Calculations on B2 MoW (space group Pm-3m) with WC (remark: doubtful: it includes the strain energy of another functional's geometry) yield a ΔH_mix from the Im-3m end members Mo and W of -11.21 meV atom⁻¹.